{"compound": "YScGe2O7", "space_group": "C2", "system": "-2.4% equibiaxial strain in (001), other strain components zero", "method": "DFT-PBEsol", "E(ε) − E(0) [meV per atom]": 14.77, "average in-plane stress (σxx + σyy)/2 (tensile > 0) [GPa]": -7.818}
{"compound": "SbAsN6", "space_group": "R3", "system": "+1% uniaxial strain along [11-20]", "method": "DFT-r2SCAN", "E(ε) − E(0) [meV per atom]": 0.287, "tension-positive uniaxial stress [GPa]": 0.815}
{"compound": "HfMoSi2C4", "space_group": "P3m1", "system": "+1% biaxial strain in the (0001) plane", "method": "SevenNet-l3i5 (machine-learned potential)", "E(ε) − E(0) [meV per atom]": 3.020, "average in-plane stress (σxx + σyy)/2 (tensile > 0) [GPa]": 3.758}
{"compound": "Ge5SSe2Te2", "space_group": "R3m", "system": "+2% biaxial strain in the (0001) plane", "method": "DFT-PBEsol", "E(ε) − E(0) [meV per atom]": 6.183, "average in-plane stress (σxx + σyy)/2 (tensile > 0) [GPa]": 2.090}
{"compound": "In2BP3", "space_group": "I-4m2", "system": "biaxially strained by -2.4% in the (001) plane", "method": "rev-vdW-DF2", "E(ε) − E(0) [meV per atom]": 9.437, "average in-plane stress (σxx + σyy)/2 (tensile > 0) [GPa]": -3.109}
{"compound": "Sn4SSeTe2", "space_group": "R3m", "system": "biaxially strained by +2.4% in the (11-20) plane", "method": "DFT-r2SCAN", "remark": "doubtful: the cells may differ in a second way, such as a distortion that only some of them made, so their differences needn't come from the stated change", "E(ε) − E(0) [meV per atom]": 6.265}
{"compound": "NiRhF6", "space_group": "R-3", "system": "biaxially strained by -2.4% in the (0001) plane", "method": "PET-OMat-S (machine-learned potential)", "E(ε) − E(0) [meV per atom]": 2.310, "average in-plane stress (σxx + σyy)/2 (tensile > 0) [GPa]": -1.291}
{"compound": "MoN", "space_group": "P6_3/mmc", "system": "biaxially strained by -1.2% in the (10-10) plane", "method": "PET-OMAD-S (machine-learned potential)", "E(ε) − E(0) [meV per atom]": 5.259, "average in-plane stress (σxx + σyy)/2 (tensile > 0) [GPa]": -7.416}
{"compound": "SnSi6C", "space_group": "Pm", "system": "biaxially strained by -0.75% in the (100) plane", "method": "r2SCAN+rVV10", "E(ε) − E(0) [meV per atom]": 1.585, "average in-plane stress (σxx + σyy)/2 (tensile > 0) [GPa]": -1.846}
{"compound": "Ag2TeI4", "space_group": "I4/m", "system": "biaxially strained by +1.6% in the (100) plane", "method": "DFT-r2SCAN", "E(ε) − E(0) [meV per atom]": 1.651, "average in-plane stress (σxx + σyy)/2 (tensile > 0) [GPa]": 0.424}
{"compound": "KClF6", "space_group": "R-3", "system": "under uniaxial strain of +2.25% in the [11-20] direction, other dimensions fixed", "method": "r2SCAN+D3(BJ)", "E(ε) − E(0) [meV per atom]": 0.801, "tension-positive uniaxial stress [GPa]": 0.794}
{"compound": "zinc-blende MgSe", "space_group": "F-43m", "system": "+2.4% biaxial strain in the (111) plane, other dimensions held", "method": "PET-OMAD-S (machine-learned potential)", "E(ε) − E(0) [meV per atom]": 9.134, "average in-plane stress (σxx + σyy)/2 (tensile > 0) [GPa]": 2.261}